{"compound": "SrTaF7", "space_group": "P21/m, #11", "system": "(010)-oriented surface, 7.2 Å slab", "method": "DFT (LDA)", "remark": "doubtful: it includes the strain energy of another functional's geometry", "surface energy [J/m^2]": 0.46}
{"compound": "B5SbAs4", "space_group": "R3m, #160", "system": "(11-20)-oriented surface, 5.2 Å slab", "method": "PET-OMat-S (machine-learned potential)", "surface energy [J/m^2]": 1.31}
{"compound": "GeSiN2O", "space_group": "Cc, #9", "system": "(010)-oriented surface, 11.3 Å slab", "method": "MACE-MPA-0 (machine-learned potential)", "surface energy [J/m^2]": 1.68}
{"compound": "HfMoSi", "space_group": "P-62m, #189", "system": "(10-10)-oriented surface, 6.1 Å slab", "method": "PET-OMAD-S (machine-learned potential)", "surface energy [J/m^2]": 2.62}
{"compound": "NbAu4", "space_group": "I4/m, #87", "system": "(110)-oriented surface, 13.5 Å slab", "method": "WC", "remark": "doubtful: it includes the strain energy of another functional's geometry", "surface energy [J/m^2]": 1.54}
{"compound": "PbO2 (plumbic oxide)", "space_group": "Pnma, #62", "system": "(100)-oriented surface, 4.1 Å slab", "method": "DFT-PBEsol", "surface energy [J/m^2]": 0.53}
{"compound": "Sc4SnBiN2", "space_group": "P-6m2, #187", "system": "(11-20)-oriented surface, 8.3 Å slab", "method": "DFT (LDA)", "remark": "doubtful: it includes the strain energy of another functional's geometry", "surface energy [J/m^2]": 1.55}
{"compound": "ZrPdAg", "space_group": "I4mm, #107", "system": "(110)-oriented surface, 12.3 Å slab", "method": "rev-vdW-DF2", "remark": "doubtful: it includes the strain energy of another functional's geometry", "surface energy [J/m^2]": 1.61}
{"compound": "AgCuSn", "space_group": "F-43m, #216", "system": "(110)-oriented surface, 8.6 Å slab", "method": "DFT-HSE06", "remark": "doubtful: it includes the strain energy of another functional's geometry", "surface energy [J/m^2]": 0.77}
{"compound": "Ti2PtNiAl2", "space_group": "P-6m2", "system": "(11-20) surface, 4.3 Å film", "method": "DFT-r2SCAN", "surface energy [J/m^2]": 1.96}
{"compound": "WPt3", "space_group": "Pmmn, #59", "system": "(001)-oriented surface, 9.7 Å slab", "method": "DFT-r2SCAN", "surface energy [J/m^2]": 1.98}
{"compound": "Zr3FeCu", "space_group": "C2/m, #12", "system": "(100)-oriented surface, 7.8 Å slab", "method": "HSE03", "remark": "doubtful: it includes the strain energy of another functional's geometry", "surface energy [J/m^2]": 1.76}
{"compound": "TiPt2", "space_group": "Immm", "system": "(010) surface, 9.4 Å film", "method": "DFT-HSE06", "remark": "doubtful: it includes the strain energy of another functional's geometry", "surface energy [J/m^2]": 2.74}
{"compound": "Ta5Mo4Ni", "space_group": "P4/mmm, #123", "system": "(101)-oriented surface, 9.4 Å slab", "method": "r2SCAN+rVV10", "surface energy [J/m^2]": 3.65}
{"compound": "HfZrCSb", "space_group": "P-3m1, #164", "system": "(11-20)-oriented surface, 8.5 Å slab", "method": "r2SCAN+SOC", "remark": "doubtful: it includes the strain energy of another functional's geometry", "surface energy [J/m^2]": 1.71}
{"compound": "Mg4Y3Cu2", "space_group": "C2/m, #12", "system": "(001)-oriented surface, 7.6 Å slab", "method": "PET-OMAD-S (machine-learned potential)", "surface energy [J/m^2]": 0.73}
{"compound": "YCoGe2", "space_group": "Cmcm, #63", "system": "(100)-oriented surface, 10.2 Å slab", "method": "r2SCAN+rVV10", "surface energy [J/m^2]": 1.69}
{"compound": "ZrPdGe", "space_group": "Pnma, #62", "system": "(001)-oriented surface, 7.7 Å slab", "method": "r2SCAN+D3(BJ)-ATM", "surface energy [J/m^2]": 2.44}
{"compound": "ScHfRuCo", "space_group": "F-43m, #216", "system": "(110)-oriented surface, 8.9 Å slab", "method": "HISS+SOC", "remark": "doubtful: it includes the strain energy of another functional's geometry", "surface energy [J/m^2]": 2.51}
{"compound": "ordered NiGe0.5Si0.5", "space_group": "P21/m, #11", "system": "(001)-oriented surface, 17.0 Å slab", "method": "SevenNet-l3i5 (machine-learned potential)", "surface energy [J/m^2]": 0.99}
{"compound": "Y4RhNi", "space_group": "C2/c, #15", "system": "(010)-oriented surface, 13.1 Å slab", "method": "DFT-PBEsol", "surface energy [J/m^2]": 0.95}
{"compound": "VCr5", "space_group": "Cmmm", "system": "(010) surface, 18.0 Å film", "method": "vdW-DF3-opt1", "remark": "doubtful: it includes the strain energy of another functional's geometry", "surface energy [J/m^2]": 3.62}
{"compound": "ScFeCo2Sb2", "space_group": "Pmn21, #31", "system": "(100)-oriented surface, 8.3 Å slab", "method": "MACE-MPA-0 (machine-learned potential)", "surface energy [J/m^2]": 1.10}
{"compound": "CaMgY2", "space_group": "P4/mmm, #123", "system": "(110)-oriented surface, 5.3 Å slab", "method": "WC", "remark": "doubtful: it includes the strain energy of another functional's geometry", "surface energy [J/m^2]": 0.89}